Compound	Functional	Remark	Nearest Zn neighbor distance at the minimum-energy binding site [Å]	Adatom height at the lowest-energy site, relative to the outermost atom of the clean surface [Å]	Bader charge at the preferred adsorption site [e]	Adatom local spin magnetic moment, magnitude, by Hirshfeld analysis at the energetically most favorable site [Bohr magnetons]	hcp−fcc hollow-site energy difference [eV]
single Zn adatom on a pseudomorphic Zn monolayer on Cu(111)	r²SCAN+rVV10	the added element's arrangement is assumed	2.56	1.96	0.10	0.00	0.007